Calculations on the band of the bend of OH bonded to two Zn (mixed with the bend of OH bonded to Ga; the higher in wavenumber of 2 such; one mode per cell) at the reacting site after the step O-H* + AlMe3 → O-AlMe2* + CH4 on amorphous InGaZnO4 with 6.9 OH per nm² (1.2 nm² cell) with PBEsol (remark: not checked against measurements; one small patch, and a learned potential made the glass; the product may have lower forms) yield an out-of-plane IR intensity per cell of 0.0 km/mol.
Calculations on the band of the O-H stretch of hydrogen-bonded OH bonded to Si (the 4th highest in wavenumber of 4 such; one mode per cell) at the reacting site before the step Si-O-H* + HfCl4 → Si-O-HfCl3* + HCl (earlier: SiCl4 binds at O-H and loses Cl as HCl, then H2O replaces the grafted group's Cl with OH, releasing HCl (three times)) on α-cristobalite SiO₂(101) surface with 4.9 single silanol groups per nm² (cell area 1.6 nm²) with r²SCAN+rVV10 (remark: not checked against measurements) yield an out-of-plane IR intensity per cell of 8.1 km/mol.
With PBEsol, we obtain for the band of the antisymmetric Si-N stretch of NH bonded to two Si (2 modes per cell) at the reacting site before the step N-H* + MoF6 → N-MoF5* + HF on β-Si₃N₄(0001) covered with NH₂ (6.0 nm⁻²) and NH (6.0 nm⁻²) (cell area 1.5 nm²) (remark: not checked against measurements; other bonds also changed, which the equation doesn't show; less sure, as it couples to atoms that were held) an out-of-plane IR intensity per cell of 6.0 km/mol.
With PBEsol, we obtain for the band of the in-plane vibration of H bonded to three Rh (the higher in wavenumber of 2 such; one mode per cell) at the reacting site before the step NMe2* + H* → HNMe2 (earlier: HNMe2 dissociates at a bond to H) on bare Rh(111) surface (cell area 1.0 nm²) (remark: not checked against measurements) an out-of-plane IR intensity per cell of 0.1 km/mol.